Computed values

At the DFT (PBEsol) level, Sr4Y3Sc5O16 [No. 6] shows a mh* (harmonic average over directions) of 2.090 mₑ, a Voigt–Reuss–Hill shear modulus of 76.19 GPa, a Hill Young's modulus EH of 193.5 GPa, a highest zone-center phonon frequency of the computed cell of 639.1 cm^-1, an enthalpy of mixing ΔH_mix from the Pnma end members SrY2O4 and SrSc2O4 of 18.25 meV per atom and a Hill-averaged Poisson ratio of 0.270.
According to DFT (r2SCAN), Sr4SnTe5 [No. 166] has a mh* (harmonic average over directions) of 1.472 mₑ.
At the EV93 level, Be2Zn2STe3 [No. 25] shows a mh* (harmonic average over directions) of 0.338 mₑ.
According to BEEF-vdW, Tl2NbIO6 [R3m] has a mh* (harmonic average over directions) of 0.868 mₑ, an elastic stiffness constant C11 of 64.90 GPa, an elastic stiffness constant C12 of 32.08 GPa, an elastic stiffness constant C13 of 8.85 GPa, an elastic stiffness constant C33 of 52.44 GPa and an elastic stiffness constant C44 of 4.83 GPa.
According to DFT (r2SCAN), KSrHgP [No. 216] has a mh* (harmonic average over directions) of 0.274 mₑ.
At the DFT (PBEsol) level, Cs2SrH4 [No. 139] shows a mh* (harmonic average over directions) of 1.040 mₑ, a Voigt–Reuss–Hill shear modulus of 10.23 GPa, a Hill Young's modulus EH of 25.21 GPa, an elastic stiffness constant C11 of 36.76 GPa and an elastic stiffness constant C12 of 5.20 GPa.
According to DFT (r2SCAN), Al5P3Sb2 [No. 119] (remark: doubtful) has a mh* (harmonic average over directions) of 0.317 mₑ.
According to TASK, Ba2SbH [No. 129] has a mh* (harmonic average over directions) of 0.435 mₑ.